Calculations on Cr substituting for Mo (next to 6 Se) in a sheet of NbMo2Se4Te2 (1 in 6) with DFT (LDA) (remark: doubtful: the cells may differ in a second way, such as a distortion that only some of them made, so their differences needn't come from the stated change) yield a D(E) averaged from about 0.4 eV below to about 0.4 eV above E_F of 0.551 states/eV per atom.